Within r2SCAN+rVV10, a top La atom (originally bonded to 9 F) carrying 2 NH3 on (0001)-oriented LaF<sub>3</sub> surface (surface unit cell of 1.33 nm²) (remark: a state may be metastable) is found to have a net Bader charge on the La atom of 2.36 e, a total Bader charge on the ligands of 0.10 e, a Δz of the La atom (positive outward) of 0.17 Å, a shortest bond length between the La atom and the surface of 2.39 Å and a number of surface atoms still bonded to the La atom of 8.
A top La atom (originally bonded to 8 Cl) carrying 2 hfac (the surface has 2 Cl fewer) on (10-10)-oriented LaCl<sub>3</sub> surface (surface unit cell of 1.96 nm²) was studied in r2SCAN+rVV10, where its net Bader charge on the La atom equals 2.22 e, its total Bader charge on the ligands equals -1.58 e, its Δz of the La atom (positive outward) equals 0.16 Å, its shortest bond length between the La atom and the surface equals 2.92 Å and its number of surface atoms still bonded to the La atom equals 6.